Computed values

Calculations on a Re-for-Ga substitution (ReGa) in GaN (charge +1, spin 1/2, about Cs symmetry, nucleus: Ga with 4 N at 1.94 to 1.97 Å, 3.34 Å from the atom with the most spin) with HSE06 yield a ⁶⁹Ga nuclear quadrupole coupling eQV_zz/h of -4.07 MHz, a η_EFG of 0.88, a net spin within the atom's Voronoi cell of 0.002 electrons and a d-orbital spin population in the atom's PAW sphere of 0.001 electrons.